Simulation summary

* bixbyite In2O3 (space group Ia-3), Mg on In's site next to Zn on In's site, charge -1, spin 1/2, on the In site with 6 O at a mean 2.18 Å and the In site with 6 O at a mean 2.19 Å, about C1 symmetry, nucleus: In with 6 O at 2.14 to 2.26 Å, 2.26 Å from the atom with the most spin: DD-PBE0 on HSE06 geometries (remark: this charge is never the stable one; the isotropic part lacks core polarization) isotropic ¹¹⁵In hyperfine coupling a -57.3 MHz, axial ¹¹⁵In hyperfine coupling b (A∥ = a + 2b) -2.47 MHz